First-principles data

According to r2SCAN, the F_O defect in a-In-Ga-Zn-O with a cation ratio of In:Ga:Zn = 4:2:3 (charge -1, as a fluoride ion, with two electrons trapped near it, with F bonded to In at 2.16 Å, In at 2.33 Å, In at 2.35 Å, In at 2.61 Å) (remark: a learned potential made the glass; in a larger cell the conduction band may take its electrons) has a highest harmonic wavenumber of the defect's atoms, with the host held of 319 cm-1 and a Bader charge of that F of -0.82 e.
At the LC-ωPBE-D3(BJ)/SMD//B3LYP-D4 level, the aqueous oxidation of the Si-Si bond of SiF3-Si(SiH3)3 (a cluster model of silicon) by peracetic acid (3 further explicit waters, etchant at 1 mol/L, multistep oxidation) (remark: this method missed its lab check) shows a Gibbs energy barrier at 25 °C (largest rise from the reactants or any minimum reached first) of 66.2 kJ/mol and a log10 of the Eyring rate per bond in s⁻¹ (25 °C, 1 mol/L of etchant) of 1.2.
At the HSE06 level, a substitutional Zn dopant (Zn_Si) in diamond cubic Si (lowest-energy structure taken separately for each charge) shows a transition level above valence band (-1/-2) of 0.65 eV, a pressure coefficient of the transition level's height above the valence band (-1/-2) of -4 meV/GPa and a pressure coefficient of the transition level's depth below the conduction band (-1/-2) of -14 meV/GPa. As measured, Si (Fd-3m) has a defect level above the valence band of 617 meV, or 0.617 eV (single crystal, for Zn, double acceptor, -/2- transition, thermal activation energy of hole emission with T^0 prefactor, field (1.2-4.6)x10^4 V/cm, junction capacitance/current transients).
According to harmonic transition-state theory on optB88-vdW//rev-vdW-DF2, the reaction Al(CH3)3* + ScBr3* → Al(CH3)3Br* + ScBr2* on Al/Sc-terminated Al3Sc(111) (remark: the same calculation in rev-vdW-DF2 missed its lab check on barriers; the saddle is only one stage's, and another may be higher; DFT didn't follow the whole path) has a log10 of the forward rate constant in s⁻¹ (200 °C, per site at unit coverages) of 2.7, a log10 of the forward rate constant in s⁻¹ (300 °C, per site at unit coverages) of 4.7 and a log10 of the forward rate constant in s⁻¹ (400 °C, per site at unit coverages) of 6.2.
According to transition-state theory with Eckart tunneling on r2SCAN-D4//ωB97X-D3(BJ), the gas-phase silylation MoF5 + SiH4 → Mo(SiH3)F4 + HF (remark: not checked against measurements) has a log10 of the rate constant in cm³ molecule⁻¹ s⁻¹ (100 °C, high-pressure limit) of -30.5, a log10 of the rate constant in cm³ molecule⁻¹ s⁻¹ (200 °C, high-pressure limit) of -26.9, a log10 of the rate constant in cm³ molecule⁻¹ s⁻¹ (300 °C, high-pressure limit) of -24.4 and a log10 of the rate constant in cm³ molecule⁻¹ s⁻¹ (400 °C, high-pressure limit) of -22.7.
At the HISS level, H interstitial in amorphous In-Ga-Zn-O (In:Ga:Zn = 1:1:2) (remark: a learned potential made the glass; not checked against measurements; in r2SCAN it would probably ionise first at some sites) shows a standard deviation over sites of the lowest single-hop barrier (charge -1, H moves among the metals) of 0.39 eV.
At the RPBE on r2SCAN+rVV10 geometries level, a shorted parallel-plate capacitor made of (0001)-oriented WZ Al0.75Sc0.25N and (111)-oriented, tantalum-terminated TaC electrodes (8 cation planes in the film, cation-ordered with zigzag chains of the minority species, lattice mismatch taken up by straining the rock-salt TaC, sharp-interface monodomain model) (remark: the same calculation in r2SCAN+rVV10 missed its lab check; includes any change in the interface's bonding) shows a change in the electron barrier on polarization switching (pointing away from the electrode minus toward it) of 0.83 eV.
According to transition-state theory on HSE06-D3(BJ)//r2SCAN+rVV10, the reaction NH2* + HCOOH → O2CH* + NH3 on a-Si3N4 with an areal density of 4.3 per nm² for NH2 and 4.3 per nm² for NH (A = 1.16 nm², P = 10 Pa) (remark: r2SCAN+rVV10 missed its lab check on sticking probabilities; its edge-sharing tetrahedra may be unusually reactive; one patch of a glass that a learned potential made; the slab has a lower form) has a Arrhenius activation energy of the reaction from the adsorbed state (250 °C) of 1.05 eV, a log10 of the rate constant of the reaction from the adsorbed state in s⁻¹ (250 °C) of 3.4, a log10 of the reverse rate constant in s⁻¹ (250 °C) of 5.0 and a log10 of the reaction probability per collision (250 °C) of -4.7.
According to PBEsol on r2SCAN geometries, interstitial H (2.4 Å into the amorphous HfO2 from the electrode's outer plane; nearest its centre are H at 0.0 Å, O at 1.0 Å and O at 2.5 Å) in a stack of metal-insulator-metal stack (amorphous HfO2, TiN(001) electrodes, O excess of 5.2 atoms/nm²) (remark: atoms' shifts narrowly missed their lab check; one small model of the interface; the stack has a lower, rebuilt form) has an initial-state Hf 4f binding-energy shift caused by the defect (one atom 2.8 Å from the defect's centre) of 0.07 eV, an initial-state O 1s binding-energy shift caused by the defect (one atom 2.8 Å from the defect's centre) of 0.05 eV, an initial-state Hf 4f binding-energy shift caused by the defect (mean over 2 atoms 3.2 Å from the defect's centre) of 0.00 eV, an initial-state Ti 2p binding-energy shift caused by the defect (one atom 3.2 Å from the defect's centre) of 0.01 eV, an initial-state N 1s binding-energy shift caused by the defect (one atom 3.3 Å from the defect's centre) of 0.10 eV and an initial-state Ti 2p binding-energy shift caused by the defect (one atom 3.4 Å from the defect's centre) of 0.07 eV.
At the r2SCAN level, an In atom (neighbours O at 2.14, 2.16, 2.24, 2.27, 2.32 and 2.35 Å; nearest metal Zn at 3.15 Å; 3.85 Å from the defect) at an O vacancy (charge +1; the missing O was bonded to 1 In and 3 Ga; nearest metals Ga at 2.0 Å, Ga at 2.3 Å, Ga at 2.4 Å, In at 2.5 Å and Ga at 3.7 Å) in amorphous InGaZnO4 (remark: a learned potential made the glass; it may ionize in a larger cell; this form is never the stable one in HSE06) shows a net s spin on the atom (in its PAW sphere) of 0.003 electrons, a net p spin on the atom (in its PAW sphere) of 0.000 electrons and a net d spin on the atom (in its PAW sphere) of 0.000 electrons.
According to r2SCAN + one-dimensional multiphonon theory with HSE06 coupling, a Fe atom occupying a Hf lattice site (Fe_Hf) in monoclinic HfO2 (μ_tot(q = -1) = 5 μB, μ_tot(q = -2) = 4 μB) (remark: depends on where the coupling is taken; such values missed their lab check badly, and real capture can be far faster) has a direct multiphonon capture cross-section at 300 K (electron capture at charge -1) of 1.3e-21 cm².
According to r2SCAN+rVV10//rev-vdW-DF2, the bond scission of adsorbed CHCO that gives CCO* and H* on copper (111) (remark: the same calculation in rev-vdW-DF2 missed its lab check) has an activation barrier from the adsorbed reactant of 0.87 eV.
At the r2SCAN level, a Ga atom (bonded to 5 O; 3.71 Å from the defect) at an O vacancy holding two H (charge 0; as two H on metals; the missing O was bonded to 3 Ga; nearest metals Ga at 2.0 Å, Ga at 2.0 Å, Ga at 2.5 Å, Ga at 3.2 Å and Ga at 3.6 Å) in amorphous In-Ga oxide (In:Ga = 1:5) (remark: not checked against measurements; a learned potential made the glass; with the core hole its sign may differ) shows an initial-state Ga 1s binding-energy shift (relative to its element's mean in the defect-free film) of -0.16 eV and an initial-state Ga 1s binding-energy shift (relative to the same atom without the defect) of -0.02 eV.
According to r2SCAN, layered hexagonal Al0.67Sc0.33N alloyed with Y (12.5% of the cation sublattice), flat layers imposed (fully relaxed, single Al26Sc16Y6N48 SQS) (remark: not checked against measurements) has an energy relative to the wurtzite phase of 101.7 meV per formula unit.
According to r2SCAN+rVV10, W_4 on clean α-MoO3(010) (minimum-energy surface-parallel geometry) (remark: the flat form isn't level) has a shortest W-W distance within the cluster of 2.39 Å, a shortest distance to a surface O atom of 1.80 Å, a net Bader charge on the cluster of 5.90 e, a net Hirshfeld spin moment on the cluster of 1.0 μB and an adhesion energy against the free cluster frozen in this shape (positive if bound) of 18.94 eV.
At the r2SCAN-D4//ωB97X-D3(BJ) level, the gas-phase ion-pair formation e⁻ + AlMe(Me-amd) → AlMe⁺ + Me-amd⁻ + e⁻ (Me-amd: N,N'-dimethylacetamidinato) (remark: not checked against measurements) shows a thermochemical threshold energy at 0 K of 9.52 eV.
According to binary-encounter-Bethe (BEB) theory on Hartree-Fock orbitals with an ωB97M-V threshold, gaseous Ir(CO)(N2) (name: carbonyl(dinitrogen)iridium) (remark: not checked against measurements; Hartree-Fock's electronic state may differ from DFT's) has a total electron-impact ionization cross section at 70 eV of 11.3 Å², a total electron-impact ionization cross section at 100 eV of 11.3 Å², a total electron-impact ionization cross section at 200 eV of 9.37 Å², a total electron-impact ionization cross section at 500 eV of 5.73 Å² and a total electron-impact ionization cross section at 1000 eV of 3.54 Å².
According to scalar-relativistic PBE0, the isolated neutral Ge–Ir diatomic system (lowest state found, referenced to the free atoms) (remark: not checked against measurements) has an interaction energy (0.8 Å apart) of 494.0 eV and an interaction energy (0.9 Å apart) of 301.0 eV.
At the transition-state theory on r2SCAN+rVV10 level, the reaction Ru(EtCp)2 → C14H17Ru* + H* (by C-H scission; Ru(EtCp)2 = bis(ethylcyclopentadienyl)ruthenium) at a full inhibitor layer of butanethiol (bound by BuSH → C4H9S* + ½ H2; 5.9 per nm²) on clean Mo(110) surface (A = 1.54 nm², P = 10 Pa) (remark: not checked against measurements; from a constrained structure, not a true saddle; the final products' energy is unknown; the inhibitors move aside, over an unknown barrier; with estimated vibrations) shows a log10 of the net rate per site in s⁻¹, ignoring competing reactions (150 °C) of -47.9, a log10 of the net rate per site in s⁻¹, ignoring competing reactions (250 °C) of -39.0 and a log10 of the net rate per site in s⁻¹, ignoring competing reactions (350 °C) of -33.0.
At the r2SCAN with HSE06 band edges level, Ta at an interstitial site (Ta_i) in 4H-SiC (remark: a lower state may be missing; spin-orbit coupling matters here, and is left out; less sure for a partly filled d or f shell; a charge may not be stable; an unsure finite-size correction; the host's gap may be too narrow) shows a transition level above valence band (+5/+4) of 0.04 eV and a transition level below conduction band (+5/+4) of 3.10 eV.
According to r2SCAN, a Zn atom (bonded to 3 O; to 4 O without the defect; 2.54 Å from the defect) at interstitial H (charge -1; as a hydroxyl; nearest metals Ga at 2.4 Å, Zn at 2.5 Å, Zn at 2.5 Å, Ga at 2.8 Å and In at 3.0 Å) in In-Ga-Zn oxide (amorphous, 1:4:1 metal atomic ratio) (remark: such values missed their lab check; a learned potential made the glass; it may ionize in a larger cell; metals trap two of the electrons, and in HSE06 such forms are almost never as stable as charge +1) has a quadrupole coupling C_Q of ⁶⁷Zn of 14.2 MHz and a field-gradient asymmetry η of 0.53.
At the harmonic transition-state theory on r2SCAN+rVV10//rev-vdW-DF2 level, the RhCl(PF3)2* + H* → Rh(PF3)2* + HCl* step on the (211) surface of Rh (remark: the same calculation in rev-vdW-DF2 missed its lab check on barriers; a bond is so stretched that an adsorbate may be little more than its pieces; freeing the products takes more than this barrier; the barrier may be far too high, as the path may not begin at the reactant's lowest pose; probably too high; only an estimate, as no saddle converged; the slab's lower magnetic state isn't used; a reactant or product has no intact minimum) shows a log10 of the forward rate constant in s⁻¹ (200 °C, per site at unit coverages) of -0.5, a log10 of the forward rate constant in s⁻¹ (300 °C, per site at unit coverages) of 2.2 and a log10 of the forward rate constant in s⁻¹ (400 °C, per site at unit coverages) of 4.2.
At the ωB97X-D3(BJ) level, gaseous TaI⁺ (quartet, cation of: tantalum monoiodide) shows a Ta-I distance of 2.495 Å.
According to r2SCAN-D4//ωB97X-D3(BJ), the formation of the TiCl3⁺/NH2⁻ ion pair in electron collisions with free TiCl3(NH2) molecules (remark: not checked against measurements) has a thermochemical threshold energy at 0 K of 11.63 eV.